{"formula": "baddeleyite-type HfO2", "case": "Ru at an interstitial site (Ru_{i}), total magnetic moment 1 μB for q = -1 and 0 μB for q = -2", "xc": "HSE06 hybrid DFT", "remark": "one charge is never the lowest (negative U); such values missed their lab check", "reorganization energy in charge state -1, from the optimized geometry of charge state -2 [eV]": 0.98, "Huang–Rhys factor in charge state -1, starting from the geometry of charge state -2": 27, "effective harmonic phonon energy of the q = -1 potential energy curve in the -1/-2 configuration coordinate diagram [meV]": 29, "reorganization energy in charge state -2, from the optimized geometry of charge state -1 [eV]": 0.95, "Huang–Rhys factor in charge state -2, starting from the geometry of charge state -1": 27, "effective harmonic phonon energy of the q = -2 potential energy curve in the -1/-2 configuration coordinate diagram [meV]": 29}